Calculated properties

With hybrid DFT (HSE06), we obtain for a regular Si-Si bond with added H near the interface of SiO2 on relaxed Si0.25Ge0.75(001) (0.7 Å into the Si0.25Ge0.75 from interface 2) (remark: one site in one model; a metastable level; this method missed its lab check) a Fermi level position above the Si0.25Ge0.75 VBM where the stable charge state changes between +1 and 0 of 0.48 eV.